Computed values

## BiSbSTe2 [R3m]
MS2 results
hole eff. mass (directional harmonic avg.): 0.125 m₀

## BiSbScFeO6 [R3]
SCAN results
hole eff. mass (directional harmonic avg.): 2.271 m₀
largest on-site spin moment: 4.076 μB

## orthorhombic TiSiO$_4$ [#65]
GGA-PBE results
hole eff. mass (directional harmonic avg.): 1.814 m₀

## orthorhombic Mg$_2$Hg$_2$Se$_3$S [#42]
PBEsol+D3(BJ) results
hole eff. mass (directional harmonic avg.): 0.252 m₀
enthalpy of mixing ΔH$_{mix}$ from the P$\bar{4}$m2 end members MgHgS$_2$ and MgHgSe$_2$: 1.941 meV/atom

## alpha-GeSe
LDA results
hole eff. mass (directional harmonic avg.): 0.417 m₀

## orthorhombic CdMg$_3$O$_4$ [#38]
GGA-PBEsol results
hole eff. mass (directional harmonic avg.): 1.239 m₀
Voigt–Reuss–Hill shear modulus: 29.96 GPa
E$_{Hill}$: 82.23 GPa
highest phonon frequency at q = 0 for the cell used in the calculation: 593.8 cm^-1
ν (Hill average): 0.372
v$_L$ (polycrystal): 6.203 km/s

## orthorhombic NbVO$_5$ [#26]
GGA-PBE results
remark: doubtful
hole eff. mass (directional harmonic avg.): 3.693 m₀

## rhombohedral ScGa$_3$O$_6$ [#146]
LDA results
remark: doubtful
hole eff. mass (directional harmonic avg.): 2.253 m₀